First-principles data

Q: What does r2SCAN give for the (11-25)[1-100] symmetric tilt grain boundary of hcp Zr (remark: this method missed its lab check; may depend on the cell's size)?
A: The grain boundary energy is 0.684 J/m² and the excess volume per area is 0.10 Å.

Task: estimate the RPBE result for the (30-31)[1-210] symmetric tilt grain boundary in hcp Hf (remark: the same calculation in r2SCAN missed its lab check).
Answer: grain boundary energy 0.713 J/m²